Calculated properties

We ran r²SCAN on zinc oxide (space group P6_3mc, no. 186) (wurtzite, (0001)[1-100] shear at a fixed hydrostatic pressure of 8 GPa, other stress components relaxed, stress and strain relative to the hydrostatic state) and found that its enthalpy of deformation (21% strain in shear) is 45.1 meV per atom, its enthalpy of deformation (24.5% strain in shear) is 59.3 meV per atom, its enthalpy of deformation (28% strain in shear) is 74.2 meV per atom, its enthalpy of deformation (31.5% strain in shear) is 89.4 meV per atom, its enthalpy of deformation (33.2% strain in shear) is 96.8 meV per atom and its enthalpy of deformation (35% strain in shear) is 103.9 meV per atom.